| Formula | Symmetry | Functional | Energy of mixing from V3Ni and Mo3Ni in the Pm-3n structure [meV/atom] | Poisson's ratio (Hill average) | Longitudinal speed of sound in a polycrystal [km/s] | Transverse speed of sound in a polycrystal [km/s] | Elastic Debye temperature [K] |
|---|---|---|---|---|---|---|---|
| V₃Mo₃Ni₂ | No. 155 | PBEsol | -11.73 | 0.307 | 6.619 | 3.495 | 492.5 |